First-principles data

Co1 Ni2 Si6 (P-3m1), (11-20) surface plane, thickness t = 5.7 Å by DFT (LDA) → work function 5.09 eV
Al1 As3 Ga1 In1 (C222<sub>1</sub>), (110) surface plane, thickness t = 16.5 Å by DFT-PBE → electron affinity 4.21 eV
Sn3C2Ge (I-4m2) by DFT-PBE → density of states within about 0.4 eV of the Fermi level 0.324 states/eV per atom
Al6 As1 P5 (P3m1), V<sub>P</sub><sup>0</sup> (site 2 of 5), 36 atoms per supercell by DFT-r2SCAN → largest spin moment on one atom 0.073 μB